{"compound": "Al1 Au1 C2 V4", "space_group": "P-6m2, No. 187", "method": "DFT-LDA", "DOS near E_F (about ±0.2 eV) [states/eV per atom]": 0.456}
{"compound": "Ti5 V2", "space_group": "I4/mmm, No. 139", "method": "optB88-vdW", "DOS near E_F (about ±0.2 eV) [states/eV per atom]": 1.730}
{"compound": "Au7 Ni2", "space_group": "P-31m, No. 162", "system": "-1.5% axial strain along [1-100] at fixed cross-section", "method": "HSEsol+SOC", "DOS near E_F (about ±0.2 eV) [states/eV per atom]": 0.383}
{"compound": "Cu2 Ni5 Ti1", "space_group": "I4/mmm, No. 139", "system": "under biaxial strain of +0.8% in the (001) plane", "method": "DFT (PBEsol)", "remark": "doubtful: the average over energy may be far from the value at the Fermi level itself, and can even change the other way", "DOS near E_F (about ±0.2 eV) [states/eV per atom]": 0.685}
{"compound": "Ag1 Ir1 O6 Pd2", "space_group": "R3, No. 146", "system": "at the lattice parameters of IrNi2AgO6", "method": "DFT (r2SCAN)", "DOS near E_F (about ±0.2 eV) [states/eV per atom]": 0.498}
{"compound": "Ti7Te", "space_group": "Fm-3m", "system": "at 9 GPa", "method": "hybrid DFT (HSE06)", "DOS near E_F (about ±0.2 eV) [states/eV per atom]": 0.891}
{"compound": "Fe1 P2 Ru1", "space_group": "P2_1/m, No. 11", "system": "under biaxial strain of +1% in the (001) plane", "method": "r2SCAN-L", "DOS near E_F (about ±0.2 eV) [states/eV per atom]": 0.405, "spin polarization ratio near the Fermi energy [%]": -25.03, "maximum local spin moment [μ_B]": 0.476}
{"compound": "CrB-type MnB", "system": "under biaxial strain of -0.8% in the (010) plane", "method": "DFT (r2SCAN)", "DOS near E_F (about ±0.2 eV) [states/eV per atom]": 0.303, "Fermi velocity averaged over the Fermi surface [10⁵ m/s]": 3.564, "spin polarization ratio near the Fermi energy [%]": 4.80, "maximum local spin moment [μ_B]": 2.172}
{"compound": "Fe3 In1", "space_group": "P6_3/mmc, No. 194", "system": "two-up, one-down spin sequence", "method": "LDA (VWN)", "DOS near E_F (about ±0.2 eV) [states/eV per atom]": 1.647, "spin polarization ratio near the Fermi energy [%]": 7.66, "maximum local spin moment [μ_B]": 2.032, "relative energy ΔE (FM start = 0) [meV per Fe atom]": 238.2}
{"compound": "Au2Ag2Ga", "space_group": "C2/c", "method": "DFT (r2SCAN)", "DOS near E_F (about ±0.2 eV) [states/eV per atom]": 0.268}
{"compound": "C5 Si3 Ti1 W1", "space_group": "P3m1, No. 156", "method": "LAK", "DOS near E_F (about ±0.2 eV) [states/eV per atom]": 0.303}
{"compound": "SrMgGa4", "space_group": "P6/mmm", "method": "DFT-LDA", "DOS near E_F (about ±0.2 eV) [states/eV per atom]": 0.452}